DFT results

When a (010)-oriented monoclinic LiMg2Sn surface in #8 (9.7 Å film) is calculated with DFT (LDA), the average DOS within approximately ±0.2 eV of the Fermi level is 0.363 states/eV per atom.

When the (110) surface of B2 NiAl in Pm-3m (10.1 Å film) is calculated with DFT-PBE, the average DOS within approximately ±0.2 eV of the Fermi level is 0.511 states/eV per atom.